{"formula": "Ru(0001) slab with H adatoms in threefold fcc sites at full monolayer coverage", "case": "surface Ru atom (bonded to 2 H and 9 Ru, and to C of the adsorbate; 0.1 Å above the adsorbate-free surface's top heavy atom) beside reacted C2H2 (turned into C2H3 (with H from the slab, on Ru)), coverage 0.99 per nm²", "xc": "r²SCAN ΔSCF on r²SCAN+rVV10 geometries", "remark": "other products may be lower", "binding energy of the Ru 3d5/2 photoemission line (zero at the Fermi level, calibrated using one measured line) [eV]": 280.02, "Ru 3d5/2 binding energy shift relative to the substrate peak [eV]": 0.02, "initial-state contribution to the Ru 3d5/2 core-level shift relative to the substrate peak [eV]": -0.01, "Ru 3d5/2 core-level shift from the substrate line (final-state part only) [eV]": 0.03}